DFT results

transition-state theory on optB88-vdW//r2SCAN+rVV10 run on dried a-SiO2 with strained, exposed Si sites and 1.4 free OH/nm², reaction Ru(EtCp)2 → RuC14H17* + H* (Ru(EtCp)2 = bis(ethylcyclopentadienyl)ruthenium) at a full inhibitor layer of (dimethylamino)trimethylsilane (bound by SiMe3(NMe2) → SiC3H9* + C2H6N*; 0.7 per nm²), at a gas pressure of 10 Pa, in a 1.45 nm² simulation cell (remark: not checked against measurements; an unconfirmed saddle; one patch of a glass that a learned potential made; the slab has a lower form; with estimated vibrations) finished: Arrhenius activation energy of the surface reaction starting from the adsorbed state at 250 °C = 2.14 eV, log10[k(250 °C)/s⁻¹] for the adsorbed precursor state reacting = -9.6, log10 of the rate constant of the reverse reaction in s⁻¹ at 250 °C = 2.3, log10 of forward reaction events per site per second at 250 °C, disregarding the reverse reaction = -11.8
transition-state theory on rev-vdW-DF2//r2SCAN+rVV10 run on wz-CoO(0001) with 5.7 bridging OH nm⁻², as a model of the native oxide on cobalt, reaction [C2H3O2]* + MoCl5 → Cl* + [C2H3O2]MoCl4* at a full inhibitor layer of acetic acid (bound by AcOH + OH* → C2H3O2* + H2O; 5.7 per nm²), at a gas pressure of 10 Pa, in a 1.40 nm² simulation cell (remark: not checked against measurements; from a constrained structure, not a true saddle; its electronic state is in doubt; the adsorbed precursor is ionized, so this holds only at about one per cell; the top may be a constrained point on the way into the layer; this method nearly closes the oxide's gap; with estimated vibrations) finished: Arrhenius activation energy of the surface reaction starting from the adsorbed state at 400 °C = 1.41 eV, log10[k(400 °C)/s⁻¹] for the adsorbed precursor state reacting = 1.5, log10 of forward reaction events per site per second at 400 °C, disregarding the reverse reaction = -5.1
optB88-vdW//r2SCAN+rVV10 run on 4H-SiC(0001), with one H on each top Si atom, reaction Si-H* + Mo(PhEt)2 → Si-Mo(PhEt)(PhEt·H)* (Mo(PhEt)2 = bis(ethylbenzene)molybdenum), 0.98 nm² cell (remark: not checked against measurements; a structure isn't fully relaxed; on the hexagonally stacked one of this polytype's two terraces; other bonds change too) finished: reaction energy to the adsorbed products, relative to the separated reactants = 1.99 eV
transition-state theory on optB88-vdW//r2SCAN+rVV10 run on clean TiN(100), reaction RuCpEt(CO)2 → Ru(C5H5)Et(CO)* + CO* (RuCpEt(CO)2 = dicarbonyl(cyclopentadienyl)(ethyl)ruthenium) at a full inhibitor layer of bis(dimethylamino)dimethylsilane (bound by SiMe2(NMe2)2 → SiC4H12N* + C2H6N*; 1.1 per nm²), at a gas pressure of 10 Pa, in a 1.78 nm² simulation cell (remark: not checked against measurements; from a constrained structure, not a true saddle; its electronic state is in doubt; the product can fall back, so it assumes a further step that takes 1 s; with estimated vibrations) finished: log10 of net reaction events per site per second at 150 °C, disregarding competing reactions = -18.8, log10 of net reaction events per site per second at 250 °C, disregarding competing reactions = -18.4, log10 of net reaction events per site per second at 350 °C, disregarding competing reactions = -18.0
optB88-vdW//r2SCAN+rVV10 run on bare Co(0001) slab, reaction Ru(PhEt)(Et-chd) → Ru(PhEt)* + Et-chd* (Ru(PhEt)(Et-chd) = (1-ethyl-1,4-cyclohexadiene)(ethylbenzene)ruthenium), 1.47 nm² periodic slab model (remark: r2SCAN+rVV10 missed its lab check on barriers; from a constrained structure, not a true saddle; the adsorbed molecule has a nearly broken bond) finished: activation barrier from the adsorbed state = 0.86 eV
HSE06-D3(BJ)//r2SCAN+rVV10 run on amorphous HfO2 with 6.7 OH per nm², reaction imidazole* → imidazole at a full inhibitor layer of imidazole (bound by imidazole + OH* → C3H3N2* + H2O; 3.3 per nm²), 1.19 nm² cell (remark: r2SCAN+rVV10 missed its lab check on layers' densities and losses; one patch of a glass that a learned potential made) finished: ΔE_rxn to the separated products = 1.82 eV
rev-vdW-DF2//r2SCAN+rVV10 run on Si0.5Ge0.5(100), with OH on each dimer's Si and H on its Ge, on alternate sides of the row, Mo(CO)6 adsorbed, 1.22 nm² cell (remark: not checked against measurements; one random arrangement of the alloy) finished: molecular E_ads, negative for exothermic adsorption = -0.49 eV
r2SCAN+rVV10 run on bare Cu(100) slab, reaction MoCl5 → MoCl5* (between the inhibitors) at a full inhibitor layer of butanethiol (bound by BuSH → C4H9S* + ½ H2; 5.9 per nm²), less one molecule per cell,, 1.01 nm² periodic slab model (remark: not checked against measurements; the inhibitors move aside, over an unknown barrier; the reference layer relaxed to a lower form; the top may be a constrained point on the way into the layer) finished: saddle-point energy relative to the isolated reactants = -1.49 eV
optB88-vdW//r2SCAN+rVV10 run on amorphous WO3 with 4.1 OH per nm² (a model of tungsten's native oxide), carrying the product of O-H* + Mo(cht)(CO)3 → O-Mo(CO)3(cht·H)*, reaction Mo(CO)3(cht·H)* + H2 → MoH(CO)3* + cht·H2, 1.46 nm² periodic slab model (remark: not checked against measurements; one patch of a glass that a learned potential made; other bonds change too; the precursor's own reaction is doubtful) finished: reaction energy to the adsorbed products, relative to the separated reactants = -0.18 eV, ΔEr for non-interacting reactants going to non-interacting products = 0.86 eV, energy cost of desorbing the volatile by-product = 1.04 eV
transition-state theory on r2SCAN+rVV10 run on bare Ru(0001) slab, reaction [C8H18O3P]* + HfCl4 → Cl* + [C8H18O3P]HfCl3* at a full inhibitor layer of octylphosphonic acid (bound by OctPO3H2 → PC8H18O3* + ½ H2; 5.7 per nm²), at a gas pressure of 10 Pa, in a 1.57 nm² simulation cell (remark: not checked against measurements; a lower path may exist; from a constrained structure, not a true saddle; the final products' energy is unknown; the top may be a constrained point on the way into the layer; with estimated vibrations) finished: log10 of net reaction events per site per second at 150 °C, disregarding competing reactions = -38.1, log10 of net reaction events per site per second at 250 °C, disregarding competing reactions = -30.9, log10 of net reaction events per site per second at 350 °C, disregarding competing reactions = -26.0
rev-vdW-DF2//r2SCAN+rVV10 run on bare W(110) slab, (cyclopentadienyl)tris(dimethylamido)hafnium adsorbed on a full inhibitor layer of 1-octanethiol (bound by OctSH → C8H17S* + ½ H2; 6.1 per nm²), less one molecule per cell,, 1.48 nm² periodic slab model (remark: not checked against measurements) finished: molecular E_ads, negative for exothermic adsorption = -0.54 eV
optB88-vdW//r2SCAN+rVV10 run on bare Mo(110) slab, reaction InCp → C5H4In* + H* (by C-H scission; InCp = (cyclopentadienyl)indium) at a full inhibitor layer of aniline (bound by aniline → C6H6N* + ½ H2; 2.6 per nm²), 1.54 nm² periodic slab model (remark: not checked against measurements; an unconfirmed saddle; the inhibitors move aside, over an unknown barrier) finished: saddle-point energy relative to the isolated reactants = 1.28 eV, activation barrier from the adsorbed state = 1.91 eV, change in transition-state energy on inhibition, inhibited minus uninhibited, most favourable site on each surface = 3.10 eV
r2SCAN+rVV10 run on distorted cubic TaN(100), bare, bis(tert-butylimido)bis(dimethylamido)molybdenum adsorbed, 1.54 nm² periodic slab model (remark: a structure isn't fully relaxed; the adsorbed molecule has a nearly broken bond; the ideal slab's distortion is peculiar to this cell) finished: minimum N(molecule)–Ta(surface) distance = 1.90 Å, minimum Mo(molecule)–N(surface) distance = 2.12 Å, percentage elongation of the most stretched Mo-N bond of the adsorbate = 25 %, net charge of the adsorbed molecule by Bader charge analysis = -1.76 e
transition-state theory on rev-vdW-DF2//r2SCAN+rVV10 run on amorphous RuO2 film on Ru(0001) bearing 3.8 OH/nm² (model of the native oxide on Ru), reaction RuCp2 → Ru(C5H5)* + C5H5* (RuCp2 = bis(cyclopentadienyl)ruthenium), at a gas pressure of 10 Pa, in a 1.57 nm² simulation cell (remark: this method missed its lab check on sticking probabilities; a lower path may exist; a structure isn't fully relaxed; its electronic state is in doubt; one patch of a glass that a learned potential made; the product can fall back, so it assumes a further step that takes 1 s; the saddle may be that of another motion) finished: log10 of net reaction events per site per second at 150 °C, disregarding competing reactions = -10.9, log10 of net reaction events per site per second at 250 °C, disregarding competing reactions = -11.5, log10 of net reaction events per site per second at 350 °C, disregarding competing reactions = -11.9, log10 of net reaction events per site per second at 450 °C, disregarding competing reactions = -12.1
transition-state theory on r2SCAN+rVV10 run on amorphous Si3N4 surface with 4.3 NH2 nm⁻² and 4.3 NH nm⁻², reaction [C6H5O]* + Ru(EtCp)2 → EtCp* + [C6H5O]Ru(EtCp) (Ru(EtCp)2 = bis(ethylcyclopentadienyl)ruthenium) at a full inhibitor layer of phenol (bound by phenol → C6H5O* + H*; 1.7 per nm²), at a gas pressure of 10 Pa, in a 1.16 nm² simulation cell (remark: not checked against measurements; from a constrained structure, not a true saddle; its edge-sharing tetrahedra may be unusually reactive; one patch of a glass that a learned potential made; the final products' energy is unknown; the slab has a lower form; with estimated vibrations) finished: log10 of net reaction events per site per second at 150 °C, disregarding competing reactions = -56.3, log10 of net reaction events per site per second at 250 °C, disregarding competing reactions = -45.8, log10 of net reaction events per site per second at 350 °C, disregarding competing reactions = -38.7
transition-state theory on r2SCAN+rVV10 run on clean TiC(100), reaction Ru(tmm)(CO)3 → Ru(tmm)(CO)2* + CO* (Ru(tmm)(CO)3 = tricarbonyl(trimethylenemethane)ruthenium) at a full inhibitor layer of butanethiol (bound by BuSH → C4H9S* + H*; 2.5 per nm²), less one molecule per cell,, at a gas pressure of 10 Pa, in a 1.21 nm² simulation cell (remark: not checked against measurements; the product can fall back, so it assumes a further step that takes 1 s; with estimated vibrations) finished: log10 of net reaction events per site per second at 150 °C, disregarding competing reactions = -12.1, log10 of net reaction events per site per second at 250 °C, disregarding competing reactions = -10.4, log10 of net reaction events per site per second at 350 °C, disregarding competing reactions = -11.0